## trigonal Ru$_2$CoAg (P3m1), (11$\bar{2}$0)-oriented surface, t$_{film}$ = 4.0 Å
PBEsol results
mean distance to the nearest neighbour: 2.439 Å
distance between the film's outermost nuclei: 2.924 Å
shortest distance between two atoms: 2.180 Å

## tetragonal Zr$_3$NbPd$_2$ (P4/mmm), (110)-oriented surface, t$_{film}$ = 9.5 Å
r2SCAN results
mean distance to the nearest neighbour: 2.757 Å
distance between the film's outermost nuclei: 7.543 Å
shortest distance between two atoms: 2.717 Å

## tetragonal MgBi$_2$O$_6$ (P4$_2$/mnm), (001)-oriented surface, t$_{film}$ = 4.9 Å
HSE06 results
mean distance to the nearest neighbour: 1.965 Å
distance between the film's outermost nuclei: 3.755 Å
shortest distance between two atoms: 1.936 Å

## VRuRhZn (F-43m), (110) surface, 8.4 Å film
r2SCAN results
mean distance to the nearest neighbour: 2.462 Å
distance between the film's outermost nuclei: 7.014 Å
shortest distance between two atoms: 2.403 Å

## tetragonal MgMn$_2$Rh$_3$ (P4/mmm), (110)-oriented surface, t$_{film}$ = 8.5 Å
r2SCAN results
mean distance to the nearest neighbour: 2.580 Å
distance between the film's outermost nuclei: 6.809 Å
shortest distance between two atoms: 2.512 Å

## monoclinic La$_2$PtGa (P2$_1$/m), (100)-oriented surface, t$_{film}$ = 11.4 Å
r2SCAN results
mean distance to the nearest neighbour: 2.918 Å
distance between the film's outermost nuclei: 9.477 Å
shortest distance between two atoms: 2.765 Å

## CdHgSSe (P3m1), (11-20) surface, 8.5 Å film
r2SCAN results
mean distance to the nearest neighbour: 2.540 Å
distance between the film's outermost nuclei: 7.059 Å
shortest distance between two atoms: 2.468 Å

## monoclinic Pd$_3$Ni$_7$ (C2/m), (100)-oriented surface, t$_{film}$ = 12.7 Å
r2SCAN results
mean distance to the nearest neighbour: 2.504 Å
distance between the film's outermost nuclei: 11.51 Å
shortest distance between two atoms: 2.436 Å

## tetragonal Ta$_3$Al$_2$ (P4/mbm), (100)-oriented surface, t$_{film}$ = 6.9 Å
r2SCAN results
mean distance to the nearest neighbour: 2.613 Å
distance between the film's outermost nuclei: 5.662 Å
shortest distance between two atoms: 2.547 Å

## orthorhombic LiAlSe2 (lithium aluminum diselenide) (Pna21), (010) facet, thickness t = 8.3 Å
HSE06 results
mean distance to the nearest neighbour: 2.367 Å
distance between the film's outermost nuclei: 6.880 Å
shortest distance between two atoms: 2.241 Å

## tetragonal Ir$_3$PtGa$_4$ (P4/mmm), (110)-oriented surface, t$_{film}$ = 10.3 Å
r2SCAN results
mean distance to the nearest neighbour: 2.551 Å
distance between the film's outermost nuclei: 9.035 Å
shortest distance between two atoms: 2.457 Å

## orthorhombic Ni$_2$B (Pnma), (001)-oriented surface, t$_{film}$ = 12.5 Å
r2SCAN results
mean distance to the nearest neighbour: 2.044 Å
distance between the film's outermost nuclei: 11.18 Å
shortest distance between two atoms: 1.988 Å

## monoclinic CaO$_2$ (C2/c), (010)-oriented surface, t$_{film}$ = 3.5 Å
HSE06 results
mean distance to the nearest neighbour: 1.719 Å
distance between the film's outermost nuclei: 1.903 Å
shortest distance between two atoms: 1.461 Å

## trigonal BaSrPt$_2$Ga$_2$ (P$\bar{3}$m1), (11$\bar{2}$0)-oriented surface, t$_{film}$ = 4.4 Å
r2SCAN results
mean distance to the nearest neighbour: 2.706 Å
distance between the film's outermost nuclei: 2.943 Å
shortest distance between two atoms: 2.456 Å

## rhombohedral PtPdNi$_2$ (R$\bar{3}$m), (11$\bar{2}$0)-oriented surface, t$_{film}$ = 4.0 Å
PBEsol results
mean distance to the nearest neighbour: 2.467 Å
distance between the film's outermost nuclei: 2.646 Å
shortest distance between two atoms: 2.291 Å

## cubic Ni$_2$As (Fm$\bar{3}$m), (111)-oriented surface, t$_{film}$ = 12.5 Å
r2SCAN results
mean distance to the nearest neighbour: 2.288 Å
distance between the film's outermost nuclei: 9.894 Å
shortest distance between two atoms: 2.234 Å

## hexagonal Ag$_3$InGa$_3$ (P6$_3$/mmc), (0001)-oriented surface, t$_{film}$ = 7.1 Å
r2SCAN results
mean distance to the nearest neighbour: 2.738 Å
distance between the film's outermost nuclei: 4.966 Å
shortest distance between two atoms: 2.683 Å

## Ba2Sr2P2O (I4/mmm), (100) surface, 4.8 Å film
r2SCAN results
mean distance to the nearest neighbour: 2.777 Å
distance between the film's outermost nuclei: 3.516 Å
shortest distance between two atoms: 2.403 Å

## tetragonal TiAu$_4$ (I4/m), (101)-oriented surface, t$_{film}$ = 16.9 Å
r2SCAN results
mean distance to the nearest neighbour: 2.761 Å
distance between the film's outermost nuclei: 16.30 Å
shortest distance between two atoms: 2.650 Å

## hexagonal LuCuIn (P$\bar{6}$2m), (10$\bar{1}$0)-oriented surface, t$_{film}$ = 12.6 Å
r2SCAN results
mean distance to the nearest neighbour: 2.757 Å
distance between the film's outermost nuclei: 11.20 Å
shortest distance between two atoms: 2.679 Å

## tetragonal IrRhNi$_2$ (I$\bar{4}$m2), (100)-oriented surface, t$_{film}$ = 5.4 Å
r2SCAN results
mean distance to the nearest neighbour: 2.511 Å
distance between the film's outermost nuclei: 3.536 Å
shortest distance between two atoms: 2.496 Å

## Sc2RuCo (Fm-3m), (110) surface, 8.8 Å film
r2SCAN results
mean distance to the nearest neighbour: 2.644 Å
distance between the film's outermost nuclei: 6.672 Å
shortest distance between two atoms: 2.582 Å

## tetragonal HfNi$_2$Cu (I4/mmm), (100)-oriented surface, t$_{film}$ = 7.5 Å
r2SCAN results
mean distance to the nearest neighbour: 2.539 Å
distance between the film's outermost nuclei: 5.796 Å
shortest distance between two atoms: 2.471 Å

## In$_2$AuCoSb$_2$, (11$\bar{2}$0) thin film, thickness ≈ 9 Å, indices referred to the ordered cell, Ga substituted for the outermost In
PBEsol results
mean distance to the nearest neighbour: 2.522 Å
height between the outermost atoms: 6.993 Å
distance from a replaced site to the nearest atom of the rest of the film: 2.360 Å